compound; symmetry; functional; elastic modulus C44 [GPa]; highest zone-center phonon frequency of the computed cell [cm^-1]; ν (Hill average); polycrystalline longitudinal elastic wave velocity v_l [km s⁻¹]; aggregate shear-wave velocity V_S [km s⁻¹]; Θ_D (elastic) [K]; experiment
scandium aluminate (ScAlO3); R32; MACE-MPA-0 (machine-learned potential); 88.80; 654.4; 0.281; 9.112; 5.029; 766.1; ScAlO3 (perovskite, Pnma): longitudinal speed of sound 10.08 km/s (isotropic aggregate), transverse speed of sound 5.72 km/s (isotropic aggregate value)